Computed values

Crystal & Symmetry & Method & Remark & Result \\
\hline
monoclinic MnSe$_2$O$_5$ & C2/c, No. 15 & derived from the RPA on the spins' coupling (on r2SCAN+U's orbitals) & too small to rank the orders & RPA energy of the ferromagnetic state relative to the most stable antiparallel order 1.6 meV per magnetic atom \\
orthorhombic DyWB$_4$ & Pbam, No. 55 & r²SCAN & 4f moments left out & magnetic moment per atom 0.00 μ_B/atom \\